Formula & Space group & Case & Method & Remark & Result \\
\hline
monoclinic NaLi2Nb3O6 & Cm, No. 8 & - & BLYP & - & harmonic mean of the directional hole effective masses 0.741 m0 \\
chalcopyrite AgInS2 & I-42d & +3% shear strain between [100] and [001] & r2SCAN+D3(BJ) & - & total energy per atom referenced to zero strain 1.326 meV atom⁻¹; shear stress component 0.590 GPa \\
monoclinic Ag5AuO4 & C2/m, No. 12 & - & PBEsol & - & bulk modulus B 50 GPa \\
Li4TiS4 & I-42m & - & r²SCAN & - & lowest zone-center optical phonon frequency (negative if imaginary) 118.6 cm-1 \\
Co3Si & P63/mmc & +3% biaxial strain in the (10-10) plane & PBEsol & without LO-TO splitting & ω_max(Γ) 357 cm-1 \\
monoclinic Ti2SiGe3 & C2, No. 5 & - & HSE06 & - & theoretical bandgap 0.00 eV \\
CrCdInF6 & P312 & - & LDA+U & - & magnetization M 0.33 Bohr magnetons per atom \\
SrLaZr2O6 & I-42m & - & r2SCAN-L & - & cell volume per atom 14.0 Å³ per atom \\
Sr2MnSnO6 & I4/m & - & PBEsol & - & maximum spin magnetic moment on a single atom 2.500 μB \\
hexagonal AuIrO2 & P63/mmc, No. 194 & - & HSE06 & doubtful: two programs disagree under PBEsol & unit-cell parameter c 11.99 Å \\
monoclinic MgAs3P & Pc, No. 7 & - & HSE06 & - & highest Gamma-point phonon wavenumber of the calculated cell 394.6 cm-1; mixing energy relative to MgP4 and MgAs4 in the P21/c structure 21.24 meV atom⁻¹ \\
cubic CsLi3Br4 & Pm-3m, No. 221 & - & r²SCAN & doubtful: it includes the strain energy of another functional's geometry & mixing energy relative to LiBr and CsBr in the Fm-3m structure 314.9 meV atom⁻¹ \\
rhombohedral Sc2PbHfO6 & R3, No. 146 & on the lattice of Sc2PbTiO6 & PBEsol & - & low-frequency dielectric constant 22.7 \\
ZrO & P-62m & on the lattice of TiO & r²SCAN & - & N(E) within ~0.2 eV of E_F 0.041 states/eV per atom; direction-averaged Drude plasma frequency 2.142 eV; in-plane Drude plasma frequency 2.152 eV; intraband plasma frequency ω_p (E ∥ c) 2.121 eV; directionally averaged resistivity–mean free path product 72.83 10⁻¹⁶ Ω m²; bulk resistivity × MFP, basal plane 71.79 10⁻¹⁶ Ω m² \\
tetragonal Fr2MnI4Cl2 & I4/mmm, No. 139 & - & WC & - & maximum spin magnetic moment on a single atom 3.159 μB \\
tetragonal Sr2RuRhGe2 & P-4m2, No. 115 & - & PET-OMat-S (machine-learned potential) & doubtful: it relaxed to a cell whose proportions differ from the given one's by over 8% & E_form -0.59 eV/atom \\
monoclinic CsK3Au2P2 & Pm, No. 6 & - & PBEsol & - & E_form -0.46 eV/atom \\
tetragonal Ag2CdI4 & I-42m, No. 121 & +1.2% biaxial strain in the (100) plane & PET-OMat-S (machine-learned potential) & - & lowest zone-center optical phonon frequency (negative if imaginary) 28.89 cm-1 \\
rhombohedral AlZn3 & R-3m, No. 166 & +3% biaxial strain in the (0001) plane & MS2 & - & N(E) within ~0.2 eV of E_F 0.280 states/eV per atom \\
trigonal Mg3Cd2ZnTe6 & P3m1, No. 156 & - & r²SCAN & - & harmonic mean of the directional hole effective masses 0.396 m0 \\
trigonal LaTiNi2Ge2 & P-3m1, No. 164 & - & PBEsol & - & cell volume per atom 16.9 Å³ per atom \\
trigonal Sn2SSeTe2 & P3m1, No. 156 & - & BEEF-vdW & doubtful: it relaxed to a cell whose proportions differ from the given one's by over 8% & cell volume per atom 30.2 Å³ per atom \\
tetragonal K2WOCl5 & I4mm, No. 107 & - & r²SCAN & - & E_form -1.78 eV/atom \\
monoclinic K2HfCl2I4 & C2/m, No. 12 & - & evGW@r2SCAN & - & theoretical direct band gap 5.023 eV \\